According to r2SCAN, Na10TaGaP6 in Cm has a formation energy of -0.6 eV per atom.
At the r2SCAN level, rhombohedral PaHfC2 in R-3m, #166 shows a formation energy of -0.8 eV per atom.
According to r2SCAN, tetragonal Y2Zn4ThO4S5 in P-4m2, #115 has a formation energy of -2.3 eV per atom.
According to r2SCAN, tetragonal CsSc4Ir12Zn2Sn2 in P4/mmm, #123 has a formation energy of -0.5 eV per atom.
At the r2SCAN level, trigonal Ir3Pt2Pb2Sn4 in P-3m1, #164 shows a formation energy of -0.3 eV per atom.
According to r2SCAN, elpasolite Cs2NaLaF6 in Fm-3m has a formation energy of -3.5 eV per atom.
According to r2SCAN, monoclinic lanthanum orthotellurate (La2TeO6) in P21, #4 has a formation energy of -2.7 eV per atom.
According to r2SCAN, tetragonal La10Os7Ir3Si10 in P-4m2, #115 has a formation energy of -0.8 eV per atom.
At the r2SCAN level, tetragonal Ta5Ge4 in I4/m, #87 shows a formation energy of -0.1 eV per atom.
According to r2SCAN+rVV10, La4Rh2Au in I-42d has a formation energy of -0.7 eV per atom.
At the r2SCAN level, tetragonal NbGeSb in I4/mmm, #139 shows a formation energy of -0.2 eV per atom.
At the r2SCAN level, trigonal Ni2ZnSn2 in P-3m1, #164 shows a formation energy of -0.2 eV per atom.